First-principles data

(101)-oriented α-cristobalite SiO2 with 4.9 single surface silanol groups per square nanometer, etch step (*CH2)SiF(CH3)2 + HCl(g) → *CH3 + SiClF(CH3)2(g) (HCl breaking the last Si-C back bond), 1.63 nm² surface cell / rev-vdW-DF2//r2SCAN+rVV10 (remark: not checked against measurements) / adsorption energy before reaction (negative if bound): -0.38 eV / reaction energy (from the separated reactants to the separated products): -0.65 eV / reaction energy (from the separated reactants to the adsorbed products, before desorption): -1.03 eV / desorption energy of the gaseous product: 0.38 eV